* SiO2(101) (α-cristobalite, 4.9 single silanols/nm²), band of the scissor of CH2 bonded to C and N (mixed with the scissor of CH2 bonded to two C; 3 modes per cell) at the reacting site after the step O-H* + SiMe3(NC4H8) → O-SiMe2(NC4H8)* + CH4, 1.6 nm² surface cell: PBEsol (remark: not checked against measurements; the product may have lower forms; rough, from few k-points) infrared band strength per cell, summed over the two in-plane axes 25 km/mol